First-principles data

Zr3GeO in Cmcm / r2SCAN meta-GGA / r2SCAN resistivity of a square wire of width 8 nm at room temperature, including any spin-orbit correction: 47.8 uOhm cm / τ_Drude (300 K, r2SCAN, SOC-corrected where applicable): 13.0 fs / phonon-limited resistivity at 77 K from the Ziman formula (r2SCAN, including any spin-orbit correction): 4.98 uOhm cm / plasma frequency (r2SCAN, with any SOC correction): 3.01 eV / relative increase in electron-phonon resistivity with temperature at room temperature in r²SCAN (spin-orbit correction included, if any): 0.388 % per K / resistivity anisotropy ρ_max/ρ_min: 3.14
CrB-type ScGa / r2SCAN meta-GGA / incompressibility: 83 GPa
Ba3SrGa3Al3O12Te in No. 1 / r2SCAN meta-GGA / shear modulus of elasticity: 34 GPa / tensile modulus: 90 GPa
Ba3TaNb5Si4O26 in No. 8 / Meep, on r2SCAN with the gap of HSE06 / wire-grid PER at 193 nm: 47.5 dB / TM transmittance of the wire-grid polarizer at 193 nm: 28 %